DFT results

isolated neutral Os–Hg diatomic system, putative electronic ground state
functional: scalar-relativistic r2SCAN
energy gap between the two lowest electronic configurations found at 0.45 Å: 0.95 eV
energy gap between the two lowest electronic configurations found at 0.6 Å: 0.35 eV
energy gap between the two lowest electronic configurations found at 0.7 Å: 0.12 eV
energy gap between the two lowest electronic configurations found at 0.8 Å: 0.18 eV
energy gap between the two lowest electronic configurations found at 0.9 Å: 0.58 eV
energy gap between the two lowest electronic configurations found at 1 Å: 0.12 eV